Crystal  Space group  Case  Theory  Median heat-carrier MFP [nm]  Median vg (heat carriers) [km s⁻¹]  Median relaxation time τ of the heat carriers [ps]
MgSrGe  P4/nmm  at 300 K  r2SCAN meta-GGA  20  2.3  8.9
niningerite (magnesium sulfide)  -  at 600 K  r2SCAN meta-GGA  7.5  4.1  2.0
CaSr2S3  Immm  at 600 K  r2SCAN+rVV10  23  2.8  7.6
AlYGeO5  Pbam  at 300 K  r2SCAN meta-GGA  68  4.1  12
4H-barium manganite  P6_3/mmc  at 600 K  r2SCAN+U  18  3.0  6.5
In2FeBiO6  R3  at 600 K  r2SCAN+U  26  2.6  7.1
yttrium fluorosulfide  Pnma  at 300 K  r2SCAN meta-GGA  20  2.6  6.8
SnSc2K2S6  C2/m  at 300 K  r2SCAN+rVV10  23  2.8  7.4
Gd3CdAlS7  P63  at 300 K  r2SCAN meta-GGA  38  2.1  14
AlNiDy3S7  P6_3  at 600 K  r2SCAN meta-GGA  17  2.3  7.1
spinel CoCr2O4  Fd-3m  at 300 K  r2SCAN+U  200  4.0  42
Ba5Nb4O15  P-3m1  at 600 K  r2SCAN meta-GGA  9.2  2.6  3.0
grattarolaite (Fe3O3(PO4))  R3m  at 300 K  r2SCAN+U  18  3.2  6.0
Bi2AsS2  C2/m  at 600 K  r2SCAN+rVV10  11  1.5  7.4
cobalt fluoride  P4_2/mnm  at 300 K  r2SCAN+U  16  2.9  4.9
Mg2TaN3  Cmc21  at 300 K  r2SCAN meta-GGA  190  3.3  55
Zn2HgTe3  Cc  at 300 K  r2SCAN+rVV10  91  1.6  49
TaRhBa2O6  P6_3/mmc  at 600 K  r2SCAN meta-GGA  17  2.8  5.6
Ga2Ca3P4  Pnnm  at 600 K  r2SCAN meta-GGA  18  3.1  4.5
V2Y2O7  P-1  at 300 K  r2SCAN+U  48  3.2  12
Nd3NiGaS7  P63  at 300 K  r2SCAN meta-GGA  34  2.2  14
Ru2CoBa3O9  P-3m1  at 600 K  r2SCAN+U  16  3.0  4.6
BaFe2P4O14  P-1  at 300 K  r2SCAN+U  16  2.7  6.3
ordered PtSe0.5S0.5  P-4m2  at 300 K  r2SCAN meta-GGA  220  2.4  82